Ir<sub>2</sub>Mg<sub>3</sub> (P-3m1)
functional: r²SCAN
density of states within about 0.2 eV of the Fermi energy: 0.841 states/eV per atom

HfSe<sub>3</sub>TeZr (P3m1)
functional: vdW-DF3-opt2
density of states within about 0.2 eV of the Fermi energy: 0.207 states/eV per atom

palladium (Pd), (111)-plane biaxial strain: -1.5%
functional: HISS
density of states within about 0.2 eV of the Fermi energy: 1.328 states/eV per atom
average Fermi velocity: 4.122 10⁵ m/s

PtSeTe (P-3m1), -2.25% [1-100] uniaxial strain, lateral dimensions fixed
functional: HSE06+D3(BJ)
density of states within about 0.2 eV of the Fermi energy: 0.272 states/eV per atom
total energy per atom referenced to zero strain: 7.468 meV/atom
longitudinal stress in uniaxial tension (+) or compression (−): -5.153 GPa

L21 HfPd<sub>2</sub>Sn, (001)-plane biaxial strain: -0.8%
functional: r²SCAN
density of states within about 0.2 eV of the Fermi energy: 0.374 states/eV per atom
average Fermi velocity: 5.535 10⁵ m/s
total energy per atom referenced to zero strain: -0.323 meV/atom
mean in-plane stress σ<sub>∥</sub> (positive = tensile): 0.251 GPa

Ag<sub>2</sub>CuS<sub>4</sub>Si (I-4)
functional: LDA
density of states within about 0.2 eV of the Fermi energy: 0.716 states/eV per atom

Au<sub>4</sub>Pt (I4/m)
functional: PBEsol
density of states within about 0.2 eV of the Fermi energy: 0.326 states/eV per atom

gray arsenic, -1% uniaxial deformation along [11-20]
functional: r²SCAN+D3(BJ)
density of states within about 0.2 eV of the Fermi energy: 0.078 states/eV per atom
total energy per atom referenced to zero strain: 0.611 meV/atom
longitudinal stress in uniaxial tension (+) or compression (−): -0.914 GPa

Na2NiZnO4 (P2/m), +1.2% uniaxial strain along [100]
functional: vdW-DF-C09
density of states within about 0.2 eV of the Fermi energy: 0.313 states/eV per atom

Ag<sub>3</sub>AuY<sub>2</sub> (P4mm)
functional: r²SCAN+rVV10
density of states within about 0.2 eV of the Fermi energy: 0.364 states/eV per atom

C<sub>2</sub>HfNb (R-3m)
functional: LDA+SOC
density of states within about 0.2 eV of the Fermi energy: 0.326 states/eV per atom
average Fermi velocity: 6.156 10⁵ m/s

V3MoN4 (P-6m2)
functional: LDA
density of states within about 0.2 eV of the Fermi energy: 0.332 states/eV per atom

FePdPt2 (P4/mmm), -1.5% uniaxial strain along [110]
functional: r²SCAN
density of states within about 0.2 eV of the Fermi energy: 0.649 states/eV per atom
maximum spin magnetic moment on a single atom: 3.565 μ_B
total energy per atom referenced to zero strain: 2.637 meV/atom
longitudinal stress in uniaxial tension (+) or compression (−): -4.069 GPa

NbVSi (P4/nmm)
functional: HSE06
density of states within about 0.2 eV of the Fermi energy: 0.360 states/eV per atom

HfS<sub>2</sub>Se<sub>2</sub>Te<sub>2</sub>Zr<sub>2</sub> (Cm)
functional: rSCAN
density of states within about 0.2 eV of the Fermi energy: 0.106 states/eV per atom

rhombohedral LaSc2N (lanthanum scandium nitride) (R-3m, no. 166)
functional: r²SCAN
density of states within about 0.2 eV of the Fermi energy: 1.132 states/eV per atom
average Fermi velocity: 3.005 10⁵ m/s
orientationally averaged unscreened plasma frequency: 4.518 eV
in-plane Drude plasma frequency: 5.276 eV
c-axis unscreened plasma energy: 2.360 eV
ρ<sub>0λ</sub> averaged over transport directions: 9.785 10⁻¹⁶ Ω m²